## tetragonal TaRu2Si [#139]
r²SCAN results
mean interband ε2 from 800 to 2500 nm: 4.7

## rhombohedral Ag2PtBa [#160]
r²SCAN results
mean interband ε2 from 800 to 2500 nm: 16

## tetragonal Al2NiSc3 [#123]
r²SCAN results
mean interband ε2 from 800 to 2500 nm: 30

## tetragonal SnCu2LaSb [#129]
r²SCAN results
mean interband ε2 from 800 to 2500 nm: 26

## tetragonal Ga3PtLa [#119]
r²SCAN results
mean interband ε2 from 800 to 2500 nm: 30

## hexagonal Sn3Ti5As [#193]
r²SCAN results
mean interband ε2 from 800 to 2500 nm: 33

## Pt2Mo-type Ni2V
r²SCAN results
mean interband ε2 from 800 to 2500 nm: 35

## Ti3Ni5 [P4/mmm]
r²SCAN results
mean interband ε2 from 800 to 2500 nm: 22

## orthorhombic PtPdLa2Ge4 [#38]
r²SCAN results
mean interband ε2 from 800 to 2500 nm: 31

## hexagonal Ga4YLi [#187]
r²SCAN results
mean interband ε2 from 800 to 2500 nm: 17

## monoclinic CuNb2As [#11]
r²SCAN results
mean interband ε2 from 800 to 2500 nm: 41

## orthorhombic BiSc6P4 [#63]
r²SCAN results
mean interband ε2 from 800 to 2500 nm: 13

## Ca2Cu4GeSb3 [P-4m2]
r²SCAN results
mean interband ε2 from 800 to 2500 nm: 26

## orthorhombic Co2Sc7S2 [#44]
r²SCAN results
mean interband ε2 from 800 to 2500 nm: 32

## Y3PtGa3Si2 [P-62m]
r²SCAN results
mean interband ε2 from 800 to 2500 nm: 18

## cubic AgTe3 [#229]
r2SCAN+rVV10 results
mean interband ε2 from 800 to 2500 nm: 36